Simulation summary

Compound  Space group  Case  Method  Remark  Result  experiment
a-SiO$_2$ at a surface coverage of 4.1 OH/nm²  -  reaction O-H* + SiH3(NiPr2) → O-SiH2(NiPr2)* + H2 (first ligand exchange), 1.45 nm² cell  HSE06-D3(BJ)//r2SCAN+rVV10 with a CCSD(T) cluster correction  r2SCAN+rVV10 missed its lab check on barriers; one patch of a glass that a learned potential made  ΔE‡ relative to the adsorbed reactants 1.57 eV; ΔE‡ relative to separated reactants 0.62 eV; transition-state energy relative to the adsorbed products 2.18 eV  -
a-HfO$_2$ with a surface OH coverage of 6.7 per nm²  -  H2O adsorbed on a full inhibitor layer of methoxytrimethylsilane (bound by SiMe3(OMe) + H* → SiC3H9* + CH4O; 2.5 per nm²), 1.19 nm² cell  HSE06-D3(BJ)//r2SCAN+rVV10  r2SCAN+rVV10 missed its lab check on layers' densities and losses; one patch of a glass that a learned potential made  molecular ΔE$_{ads}$ (negative for binding) -0.88 eV  -
sulfur solute at the Σ7 CSL symmetric tilt boundary (321)[$\bar{1}$11] in fcc rhodium  -  substituting for Rh 0.5 Å from the boundary plane, one solute atom per 0.81 nm²  DFT (r2SCAN)  this method missed its lab check  ΔE$_{seg}$ (bulk Rh substitutional reference, negative = exothermic segregation) -1.55 eV  -
adsorbed AlClI$_2$ on Al/Sc-terminated Al$_3$Sc(111)  -  -  rev-vdW-DF2  -  shortest adsorbate-surface Al-Al bond length 2.71 Å; minimum bond length from adsorbed-species aluminum to surface scandium 3.04 Å; minimum bond length from adsorbed-species chlorine to surface scandium 2.83 Å; minimum bond length from adsorbed-species iodine to surface scandium 3.15 Å; r(Al–Cl) within the adsorbate 2.21 Å; r(Al–I) within the adsorbate 2.71 Å  -
Si(111) with every top Si atom bearing a single F  -  etch step (*Si)3Si• + NF3(g) → (*Si)3SiF + NF2(g) (the dangling bond taking F from NF3), 1.15 nm² cell  r2SCAN+rVV10  not checked against measurements  adsorption energy of the reactant in the initial state, negative when bound -0.22 eV; ΔE$_{rxn}$ (separated reactants → separated products) -3.16 eV; reaction energy from the separated reactants to the adsorbed products, before desorption -3.29 eV; energy to desorb the gaseous product 0.14 eV  -
gas-phase dissociative ionization e⁻ + RhCp(CO)(SMe2) → RhCp(SMe2)⁺ + CO + 2 e⁻  -  -  r2SCAN-D4//ωB97X-D3(BJ)  not checked against measurements  thermodynamic threshold (T = 0 K) 8.46 eV  -
α-Al2O3  R-3c  Mg on Al's site, in its lowest form at each charge  DD-r2SCAN  not checked against measurements  (0/−) thermodynamic transition level above the valence band edge 1.69 eV; pressure derivative of the (0/-1) level position above the valence-band maximum -6 meV/GPa; pressure coefficient of E$_C$ − ε(0/-1) 56 meV/GPa  Al2O3 (sapphire, R-3c): defect level above the valence band = 0.7 eV (single crystal, for Mg, 220 to 300 K, acceptor, thermal energy to free trapped hole, compensated crystals after UV excitation, thermal recombination kinetics)
the gas-phase ion-pair formation e⁻ + GaCl(NEt2) → Ga(NEt2)⁺ + Cl⁻ + e⁻  -  -  r2SCAN-D4//ωB97X-D3(BJ)  not checked against measurements  thermodynamic threshold (T = 0 K) 6.24 eV  -
amorphous Si$_3$N$_4$ with surface densities of 4.3 NH$_2$ and 4.3 NH per nm²  -  reaction [C2H2N3]* + Mo(CO)6 → [C2H2N3]Mo(CO)5* + CO at a full inhibitor layer of 1,2,4-triazole (bound by triazole + NH2* → C2H2N3* + NH3; 3.4 per nm²), 1.16 nm² cell  HSE06-D3(BJ)//r2SCAN+rVV10  not checked against measurements; its edge-sharing tetrahedra may be unusually reactive; one patch of a glass that a learned potential made; the slab has a lower form  apparent barrier (transition state vs. separated reactants) 0.63 eV; energy barrier with respect to the adsorbed state 1.31 eV; reaction energy to the adsorbed products, relative to the separated reactants -0.11 eV; ΔE$_{rxn}$ (separated reactants → separated products) 0.08 eV  -
surface-bound MoO$_2$Cl$_2$ on silicon-terminated Mo$_5$Si$_3$(110)  -  -  detailed balance with unit sticking on rev-vdW-DF2  this method missed its lab check on binding energies  desorption rate constant at 200 °C, log10(k/s⁻¹) -8.5; desorption rate constant at 300 °C, log10(k/s⁻¹) -3.7; desorption rate constant at 400 °C, log10(k/s⁻¹) -0.4  -
Sn–Te pair (neutral atoms, isolated)  -  lowest electronic state found, relative to the separate atoms  scalar-relativistic PBE0  not checked against measurements  interatomic potential at 0.35 Å 9501.9 eV; interatomic potential at 0.4 Å 6640.4 eV; interatomic potential at 0.45 Å 4824.3 eV; interatomic potential at 0.5 Å 3579.4 eV; interatomic potential at 0.6 Å 2028.4 eV; interatomic potential at 0.7 Å 1188.3 eV  -
gaseous Mo(OMe)3  -  name: trimethoxomolybdenum  ωB97M-V without VV10//ωB97X-D3(BJ)  not checked against measurements  isotropic static electronic polarizability 14.2 Å^3  -
Si(001)-2x1:H  -  reaction Si3H8(g) + H* → SiH3* + Si2H6(g) (exchange with a surface group; the molecule's Si atom gives one of its own H atoms to the leaving group, and takes the surface's) at a surface Ge atom next to Ge, 2.36 nm² cell  transition-state theory on ωB97M-V//r2SCAN+rVV10  not checked against measurements  log10 k (s⁻¹) for barrier crossing from the adsorbed state, 800 °C 3.8; log10 k (s⁻¹) for barrier crossing from the adsorbed state, 1000 °C 5.2  -
gaseous NiI2⁺  -  rearranged, cation of: nickel diiodide  ωB97M-V//ωB97X-D3(BJ)  the ion may have a lower form  lowest-energy spin multiplicity 2  -
aqueous cleavage of the Si-H bond of Si(OSiH3)3-H (a cluster model of silicon's native oxide) by F⁻  -  3 further explicit waters, etchant at 1 mol/L, associative path  ωB97M-V/C-PCM//B3LYP-D4  this method missed its lab check; in ωB97M-V/SMD it lies below a neighboring minimum, so is no barrier from that side  ΔG‡(TS1) vs. separated reactants (Si–F formation, 25 °C) 35.6 kJ mol⁻¹  -
gaseous InH2(AsH3)  -  name: (arsine)dihydridoindium  binary-encounter-Bethe (BEB) theory on Hartree-Fock orbitals with an ωB97M-V threshold  not checked against measurements  total ionization cross section at an incident electron energy of 50 eV 10.3 Å²; total ionization cross section at an incident electron energy of 70 eV 10.3 Å²; total ionization cross section at an incident electron energy of 100 eV 9.70 Å²; total ionization cross section at an incident electron energy of 200 eV 7.44 Å²; total ionization cross section at an incident electron energy of 500 eV 4.34 Å²; total ionization cross section at an incident electron energy of 1000 eV 2.64 Å²  -